Simulation summary

We ran r²SCAN on Mo$_4$Co$_3$ (P6/mmm) and found that its cell parameter a is 4.728 Å and its unit cell dimension c is 4.739 Å.

We ran GGA-PBEsol on the (101) surface plane of BaFe$_2$Se$_4$ (I4/m) (4.3-Å-thick slab) (remark: not the ground state; doubtful) and found that its calculated band gap is 0.0 eV.

We ran r²SCAN on a palladium-on-tungsten substitution in WRh$_3$ (P6$_3$/mmc) (1/6 substitution) and found that its near-Fermi-level density of states (DOS, window half-width ≈ 0.4 eV) is 0.875 states/eV per atom.

When the (10$\bar{1}$0) surface plane of PdNi$_5$ (P$\bar{3}$m1) (4.4-Å-thick slab) is calculated with LDA (remark: doubtful: it includes the strain energy of another functional's geometry), the surface energy is 2.6 J m-2.

We ran GGA-PBEsol on MoPt$_2$SiGe$_2$ (Pmc2$_1$) and found that its near-Fermi-level density of states (DOS, window half-width ≈ 0.4 eV) is 0.241 states/eV per atom.

When CdSnTe$_2$ (P4/mmm) is calculated with MACE-MPA-0 (machine-learned potential), the Hill shear modulus is 19.51 GPa, the Hill Young's modulus E$_H$ is 50.16 GPa, the SnTe–CdTe mixing energy (Fm$\bar{3}$m endmembers as reference) is -0.564 meV atom⁻¹, the ν$_H$ is 0.286, the isotropic aggregate V$_P$ is 3.146 km s⁻¹ and the S-wave velocity of the polycrystalline material is 1.723 km s⁻¹.

When a neutral germanium interstitial in Cu$_2$Ge (P4/nmm) (24-atom host supercell) is calculated with r²SCAN, the near-Fermi-level density of states (DOS, window half-width ≈ 0.4 eV) is 0.282 states/eV per atom.

When the (100) surface plane of IrRh$_2$Zn (I4/mmm) (3.8-Å-thick slab) is calculated with optPBE-vdW, the near-Fermi-level density of states (DOS, window half-width ≈ 0.2 eV) is 1.247 states/eV per atom.

When the (100) surface plane of AgSn$_5$Sb$_4$ (I4/mmm) (9.0-Å-thick slab) is calculated with HISS, the calculated band gap is 0.0 eV.

When the (110) surface plane of Fe$_4$PtNi (Pmmm) (4.2-Å-thick slab) is calculated with HSE, the net magnetic moment μ is 2.4 μB per atom.

We ran GGA-PBEsol on the (110) surface plane of Ca$_2$AuGa (Amm2) (9.1-Å-thick slab) and found that its surface energy is 0.8 J m-2.

We ran HSE on a sheet of NiSe (P-3m1) (1 layer) (remark: doubtful: it includes the strain energy of another functional's geometry) and found that its formation enthalpy is -0.2 eV atom⁻¹.

We ran HSE06+D3(BJ) on ScSb$_5$Se$_3$Te$_6$ (P1) and found that its calculated largest gap near E$_F$ is 0.884 eV and its calculated E$_{gap}$ (HOMO-LUMO) is 0.884 eV.

We ran PBEsol+DMFT on Mn$_2$Pt$_6$Ni (Fmmm) (remark: not the ground state) and found that its largest paramagnetic-state d-shell local moment at long times is 3.693 μB and its max. instantaneous d moment is 3.841 μB.

We ran LDA on a thin film exposing the (001) face of GaBr$_2$ (thickness ≈ 10 Å) and found that its calculated E$_g$ (direct) is 2.898 eV.

When a phosphorus-on-tin substitution (next to 2 Ge, 1 Si and 1 Sn) in Sn$_3$Ge$_3$Si$_2$ (Pm) (1/12 substitution) is calculated with r²SCAN, the ΔE$_{sub}$ is 0.1 eV.